DFT results

Formula	Space group	Case	Functional	Remark	Conduction-band effective mass [m_e]
rhombohedral zinc aluminum selenide	R$\bar{3}$m	(0001) in-plane biaxial strain of +2%	r²SCAN-L	-	0.19
Cs2InH5	P4/mmm	+2% uniaxial strain along [110]	TASK	-	0.47
rhombohedral UCdO$_4$	R$\bar{3}$m	-	revTPSS	doubtful	3.78
tetragonal ordered Cs$_{0.5}$K$_{1.5}$S	P$\bar{4}$m2	cell parameters taken from CsRb$_3$S$_2$	DFT-r2SCAN	-	0.38
tetragonal Sr$_3$Lu$_2$O$_5$Te	P4/mmm	-	SCAN	-	0.38
monoclinic Ga$_5$N$_3$As$_2$	C2	-	DFT-HSE06	-	0.11
trigonal Sb$_4$TeSe$_3$Cl$_4$	P3m1	ε$_{biax}$ = -2.4% in the (0001) plane, all other strains zero	TASK	-	0.28
tetragonal NaIF	I4/mmm	-	r²SCAN-L	-	0.62
tetragonal SrSc$_2$HfO$_6$	P4/mmm	-	DFT-r2SCAN	-	0.70
In3Ga4P3As4	R3m	-	DFT-r2SCAN	doubtful: the gap is so narrow that the bands may be inverted	0.05
orthorhombic ordered Mo$_{0.75}$W$_{0.25}$Te$_2$	Imm2	[100] axis strained uniaxially by -1.6%	DFT (LDA)	doubtful	0.44
orthorhombic Ba$_2$ScBiZr$_2$O$_9$	Cmmm	-	DFT (LDA)	-	0.68
rhombohedral Ir$_4$Sb$_4$TeS$_3$	R3	cell parameters taken from Ir$_4$Bi$_4$TeS$_3$	DFT-r2SCAN	-	0.65
rhombohedral ordered GaTe$_{0.5}$S$_{0.5}$	R3m	-	r²SCAN+D3(BJ)	-	0.20
monoclinic Pb$_3$S$_2$Te	C2/c	-	optPBE-vdW	doubtful	0.16
tetragonal InAlB$_2$As$_4$	I$\bar{4}$2m	-	DFT-PBEsol	doubtful: the gap is so narrow that the bands may be inverted	0.23